formula; symmetry; system; theory; remark; μ_Pd in the PAW sphere at defect charge state q = -1 [μB]
rhombohedral BaTiO3; R3m; Pd on Ba's site; r2SCAN meta-GGA; the spin is unsure; 0.80